When an O atom (neighbours Zn at 1.92 Å (which has 4 O), In at 2.05 Å (5 O), In at 2.13 Å (6 O); 3.24 Å from the defect) at an O vacancy holding one H (charge 0; as H on metal; the missing O was bonded to 1 In, 1 Ga and 2 Zn; nearest metals Ga at 2.0 Å, In at 2.1 Å, Zn at 2.1 Å, Ga at 2.9 Å and Zn at 3.3 Å) in amorphous InGaZnO4 (cooled at 3 K/ps) is calculated with HSE06 on r²SCAN geometries (remark: a learned potential made the glass; this form is never the stable one in HSE06), the s-channel spin population in the atom's projector augmented-wave sphere is 0.005 electrons and the p-orbital spin population in the atom's PAW sphere is 0.080 electrons.